Calculated properties

We ran r2SCAN meta-GGA on a neutral Dy vacancy defect (Vac_Dy) in Dy2O3 (Ia-3) (lattice site 24d, (x, y, z) = (0.28, 0, 0.25), μ_Dy at the Dy-rich limit) and found that its formation enthalpy is 14.09 eV.

When a neutral Si vacancy in Fe11Si5 (Pm-3m) (site 1a at 0 0 0, Si-rich) is calculated with r2SCAN meta-GGA, the formation enthalpy is 0.18 eV.

We ran r2SCAN meta-GGA on a neutral Sr vacancy defect (Vac_Sr) in PtSrGe (P2_13) (in the strontium-rich limit) and found that its formation enthalpy is 3.36 eV.

When a neutral Fe vacancy defect (Vac_Fe) in Al12CoFe (Amm2) (in the iron-rich limit) is calculated with r2SCAN meta-GGA, the formation enthalpy is 2.11 eV.

When a neutral N vacancy defect (Vac_N) in NbN (Fm-3m) (in the nitrogen-rich limit) is calculated with r2SCAN meta-GGA, the formation enthalpy is 0.65 eV.

We ran r2SCAN meta-GGA on a neutral Ti vacancy defect (Vac_Ti) in β-Cu4Ti (in the titanium-rich limit) and found that its formation enthalpy is 2.26 eV.

When a neutral In vacancy defect (Vac_In) in IrInCaO6 (P-31c) (in the indium-rich limit) is calculated with r2SCAN meta-GGA, the formation enthalpy is 5.82 eV.

When a neutral Si vacancy defect (Vac_Si) in CoNb4Si (P4/mcc) (in the silicon-rich limit) is calculated with r2SCAN meta-GGA, the formation enthalpy is 3.64 eV.

When a neutral Cr vacancy defect (Vac_Cr) in CrN (P-6m2) (in the chromium-rich limit) is calculated with r2SCAN meta-GGA, the formation enthalpy is 1.20 eV.

When a neutral La vacancy defect (Vac_La) in Ru2LaGe2 (I4/mmm) (in the lanthanum-rich limit) is calculated with r2SCAN meta-GGA, the formation enthalpy is 4.91 eV.

When a neutral Si vacancy defect (Vac_Si) in Ti2GeSi3 (C222_1) (4b site (0, 0.09, 0.25), under Si-rich conditions) is calculated with r2SCAN meta-GGA, the formation enthalpy is 2.14 eV.

When a neutral Sr vacancy defect (Vac_Sr) in CrFeSr2AsO3 (P4/nmm) (2c position, (x, y, z) = (0.25, 0.25, 0.2), strontium-rich environment) is calculated with r2SCAN meta-GGA, the formation enthalpy is 4.59 eV.

When a neutral Ni vacancy defect (Vac_Ni) in MoNiSr2O6 (I4/m) (in the nickel-rich limit) is calculated with r2SCAN+U, the formation enthalpy is 4.37 eV.

When a neutral Te vacancy in tetradymite (Bi2Te2S) (R-3m) (Te-rich) is calculated with r2SCAN+rVV10, the formation enthalpy is 1.78 eV.

When a neutral P vacancy defect (Vac_P) in alpha-GaPO4 (in the phosphorus-rich limit) is calculated with r2SCAN meta-GGA, the formation enthalpy is 12.87 eV.

When a neutral Cu vacancy defect (Vac_Cu) in CuLaOS (P4/nmm) (in the copper-rich limit) is calculated with r2SCAN meta-GGA, the formation enthalpy is 0.19 eV.

When a neutral As vacancy defect (Vac_As) in NaAs (P2_12_12_1) (lattice site 4a (0.15 0.17 0.13), μ_As at the As-rich limit) is calculated with r2SCAN meta-GGA, the formation enthalpy is 1.35 eV.

When a neutral Zn vacancy defect (Vac_Zn) in ZnMg3Te4 (P-43m) (in the zinc-rich limit) is calculated with r2SCAN+rVV10, the formation enthalpy is 3.35 eV.

We ran r2SCAN meta-GGA on a neutral Cu vacancy defect (Vac_Cu) in Cu4SiP8 (I4_1/a) (in the copper-rich limit) and found that its formation enthalpy is 1.02 eV.

When a neutral S vacancy defect (Vac_S) in Ba3BPS7 (Pnma) (4c position, (x, y, z) = (0.47, 0.25, 0.92), sulfur-rich environment) is calculated with r2SCAN+rVV10, the formation enthalpy is 1.52 eV.

When a neutral Ge vacancy defect (Vac_Ge) in MoZrGe (Pnma) (in the germanium-rich limit) is calculated with r2SCAN meta-GGA, the formation enthalpy is 3.86 eV.

We ran r2SCAN meta-GGA on a neutral Ru vacancy defect (Vac_Ru) in tetragonal Ru2Ge3 (lattice site 2a (0 0 0.25), μ_Ru at the Ru-rich limit) and found that its formation enthalpy is 2.61 eV.

We ran r2SCAN meta-GGA on a neutral Cr vacancy in Cr3C (Pnma) (site 8d at 0.18 0.06 0.66, Cr-rich) and found that its formation enthalpy is 1.71 eV.

We ran r2SCAN meta-GGA on a neutral Se vacancy defect (Vac_Se) in Nd2O2Se (P-3m1) (in the selenium-rich limit) and found that its formation enthalpy is 4.85 eV.